DFT results

Sb16Se21S3 [P-1], sodium at an interstitial site; a hydrogen-like model (on r2SCAN+rVV10's band mass) (remark: a hydrogen-like estimate); defect's donor level by DD-RSH-CAM, below the conduction-band bottom 0.00 eV; defect's deepest level by DD-RSH-CAM, from the nearer band edge 0.00 eV
4H-zinc monosulfide, carbon at an interstitial site; the study of a defect in DD-RSH-CAM (with r2SCAN's lattice and size correction); defect's donor level by DD-RSH-CAM, below the conduction-band bottom 2.31 eV; defect's acceptor level by DD-RSH-CAM, above the valence-band top 3.09 eV; defect's deepest level by DD-RSH-CAM, from the nearer band edge 1.81 eV
4H-carborundum [P6_3mc], silver at an interstitial site; a hydrogen-like model (on r2SCAN's band mass) (remark: a hydrogen-like estimate); defect's donor level by DD-RSH-CAM, below the conduction-band bottom 0.05 eV; defect's deepest level by DD-RSH-CAM, from the nearer band edge 0.05 eV
Ag2HgGeTeS3 [Cm], Ge on Ag's site; a hydrogen-like model (on r2SCAN+rVV10's band mass) (remark: a hydrogen-like estimate); defect's donor level by DD-RSH-CAM, below the conduction-band bottom 0.01 eV; defect's deepest level by DD-RSH-CAM, from the nearer band edge 0.01 eV
lead zirconate titanate 50/50 [I4mm], lead self-interstitial; the study of a defect in DD-RSH-CAM (with r2SCAN's lattice and size correction); defect's donor level by DD-RSH-CAM, below the conduction-band bottom 0.49 eV; defect's deepest level by DD-RSH-CAM, from the nearer band edge 1.90 eV
Ga4CdAs4Se [R3m], arsenic self-interstitial; the study of a defect in DD-RSH-CAM (with r2SCAN's lattice and size correction); defect's donor level by DD-RSH-CAM, below the conduction-band bottom 0.35 eV; defect's acceptor level by DD-RSH-CAM, above the valence-band top 1.25 eV; defect's deepest level by DD-RSH-CAM, from the nearer band edge 0.35 eV
GeSi7 [P-43m], interstitial Sn; a hydrogen-like model (on r2SCAN's band mass) (remark: a hydrogen-like estimate); defect's donor level by DD-RSH-CAM, below the conduction-band bottom 0.03 eV; defect's deepest level by DD-RSH-CAM, from the nearer band edge 0.13 eV
ZnCd2Hg2Se5 [I-4m2], selenium-on-zinc antisite defect; the study of a defect in DD-RSH-CAM (with r2SCAN+rVV10's lattice and size correction); defect's donor level by DD-RSH-CAM, below the conduction-band bottom 0.78 eV; defect's deepest level by DD-RSH-CAM, from the nearer band edge 0.33 eV
Bi2Ca4O [I4/mmm], bismuth vacancy; a hydrogen-like model (on r2SCAN+rVV10's band mass) (remark: a hydrogen-like estimate); defect's donor level by DD-RSH-CAM, below the conduction-band bottom 0.01 eV
BiOS [I4/mmm], interstitial Sb; a hydrogen-like model (on r2SCAN+rVV10's band mass) (remark: a hydrogen-like estimate); defect's donor level by DD-RSH-CAM, below the conduction-band bottom 0.00 eV; defect's deepest level by DD-RSH-CAM, from the nearer band edge 0.00 eV
HoSeBr [Pmmn], selenium-on-bromine antisite defect; the study of a defect in DD-RSH-CAM (with r2SCAN+rVV10's lattice and size correction) (remark: 4f levels left out); defect's donor level by DD-RSH-CAM, below the conduction-band bottom 2.51 eV; defect's acceptor level by DD-RSH-CAM, above the valence-band top 1.63 eV; defect's deepest level by DD-RSH-CAM, from the nearer band edge 1.63 eV
ZnMg3O4 [Cm], zinc-site cobalt; the study of a defect in DD-RSH-CAM (in r2SCAN's lattice); defect's donor level by DD-RSH-CAM, below the conduction-band bottom 3.67 eV; defect's deepest level by DD-RSH-CAM, from the nearer band edge 2.75 eV
Cd2GeSiP4 [I-4], vanadium at an interstitial site; the study of a defect in DD-RSH-CAM (with r2SCAN's lattice and size correction); defect's donor level by DD-RSH-CAM, below the conduction-band bottom 0.26 eV; defect's deepest level by DD-RSH-CAM, from the nearer band edge 0.92 eV
Mg3Se2S [Cc], Mn on Mg's site; the study of a defect in DD-RSH-CAM (with r2SCAN+rVV10's lattice and size correction); defect's donor level by DD-RSH-CAM, below the conduction-band bottom 4.46 eV; defect's deepest level by DD-RSH-CAM, from the nearer band edge 0.34 eV
Mg3ZnSe4 [P-43m], Ca on Se's site; the study of a defect in DD-RSH-CAM (with r2SCAN+rVV10's lattice and size correction); defect's donor level by DD-RSH-CAM, below the conduction-band bottom 1.02 eV; defect's acceptor level by DD-RSH-CAM, above the valence-band top 3.63 eV; defect's deepest level by DD-RSH-CAM, from the nearer band edge 1.28 eV
alpha-P4S3 [Pnma], interstitial O; the study of a defect in DD-RSH-CAM (with r2SCAN+rVV10's lattice and size correction); defect's donor level by DD-RSH-CAM, below the conduction-band bottom 3.39 eV; defect's acceptor level by DD-RSH-CAM, above the valence-band top 3.72 eV; defect's deepest level by DD-RSH-CAM, from the nearer band edge 0.80 eV
Ge2SeS [P21/m], interstitial P; the study of a defect in DD-RSH-CAM (on r2SCAN+rVV10's structures); defect's donor level by DD-RSH-CAM, below the conduction-band bottom 0.95 eV; defect's acceptor level by DD-RSH-CAM, above the valence-band top 0.55 eV; defect's deepest level by DD-RSH-CAM, from the nearer band edge 0.55 eV
CdHgSeS [R3m], selenium vacancy; the study of a defect in DD-RSH-CAM (with r2SCAN+rVV10's lattice and size correction); defect's donor level by DD-RSH-CAM, below the conduction-band bottom 0.18 eV; defect's deepest level by DD-RSH-CAM, from the nearer band edge 0.18 eV
Sn2HgMgAs4 [I-4], tin-on-magnesium antisite defect; a hydrogen-like model (on r2SCAN+rVV10's band mass) (remark: a hydrogen-like estimate); defect's donor level by DD-RSH-CAM, below the conduction-band bottom 0.00 eV; defect's deepest level by DD-RSH-CAM, from the nearer band edge 0.01 eV
h-BN [P63/mmc], C on N's site; the study of a defect in DD-RSH-CAM (with r2SCAN+rVV10's lattice and size correction); defect's donor level by DD-RSH-CAM, below the conduction-band bottom 6.14 eV; defect's acceptor level by DD-RSH-CAM, above the valence-band top 3.26 eV; defect's deepest level by DD-RSH-CAM, from the nearer band edge 3.26 eV
Ga2GeI8 [C2/m], fluorine at an interstitial site; the study of a defect in DD-RSH-CAM (with r2SCAN+rVV10's lattice and size correction); defect's donor level by DD-RSH-CAM, below the conduction-band bottom 2.36 eV; defect's acceptor level by DD-RSH-CAM, above the valence-band top 0.90 eV; defect's deepest level by DD-RSH-CAM, from the nearer band edge 0.90 eV
Li4C3 [C2/m], carbon self-interstitial; the study of a defect in DD-RSH-CAM (with r2SCAN's lattice and size correction); defect's donor level by DD-RSH-CAM, below the conduction-band bottom 1.23 eV; defect's acceptor level by DD-RSH-CAM, above the valence-band top 1.69 eV; defect's deepest level by DD-RSH-CAM, from the nearer band edge 0.90 eV
Li3PaS4 [P2/c], W on Pa's site; the study of a defect in DD-RSH-CAM (with r2SCAN's lattice and size correction); defect's donor level by DD-RSH-CAM, below the conduction-band bottom 1.86 eV; defect's acceptor level by DD-RSH-CAM, above the valence-band top 2.09 eV; defect's deepest level by DD-RSH-CAM, from the nearer band edge 1.71 eV
Ga2InAg3Se6 [I-4], selenium-site chlorine; a hydrogen-like model (on r2SCAN+rVV10's band mass) (remark: a hydrogen-like estimate); defect's donor level by DD-RSH-CAM, below the conduction-band bottom 0.01 eV; defect's deepest level by DD-RSH-CAM, from the nearer band edge 0.01 eV